According to r2SCAN+rVV10, tetragonal Mn2NaP2Rb (P4/nmm, no. 129) has a computed bandgap of 0.95 eV.
According to r2SCAN+U, Ca4NiO5 (C2/m) has a density of 3.89 g/cm3.
According to r2SCAN+U, triclinic GeNi3O5 (P-1, no. 2) has a net spin moment of 0.22 μB/atom.
At the r²SCAN level, Ti3Co20B6 (Fm-3m) shows a maximum magnetic moment on an individual atom of 1.52 μ_B, a magnetization of 0.95 T, an abs(P(EF)) of 24 % and an energy of the lowest non-ferromagnetic order relative to the ferromagnetic state of 62 meV per magnetic atom. Experiment gives Ti3Co20B6 (phase not stated) a saturation moment per atom of 0.469 μB (4.2 K, at 1.8 T).
According to r²SCAN, hexagonal Mg3N4Ti5 (P63/mmc, no. 194) has a density of 3.91 g/cm3, an atomization energy per atom of 5.29 eV/atom and an electronic DOS g(EF) of 0.511 per eV per atom.
At the r2SCAN+U level, orthorhombic FeMn2MoO6 (Pna21, no. 33) shows a density of 5.09 g/cm3.
At the r²SCAN level, orthorhombic Al4C2Ge (Pnma, no. 62) shows a computed bandgap of 0.52 eV.
At the r2SCAN+rVV10 level, orthorhombic BiCdNa (Pnma, no. 62) shows a formation energy of -0.32 eV/atom.
At the r2SCAN+rVV10 level, trigonal BiO6SnY (P321, no. 150) shows a density of 7.08 g/cm3, a ΔE vs. competing phases of 39 meV/atom and an atomization energy per atom of 5.19 eV/atom.
At the r2SCAN+U level, the (001) facet of monoclinic KMo3O8 (C2/c, no. 15) (remark: may be polar) shows a surface energy γ of 0.55 J/m².
According to r²SCAN, tetragonal Cr2LiScSi2 (P4mm, no. 99) has a net spin moment of 0.00 μB/atom.
At the r²SCAN level, monoclinic Al2Hf3N5 (C2/m, no. 12) shows a net spin moment of 0.00 μB/atom.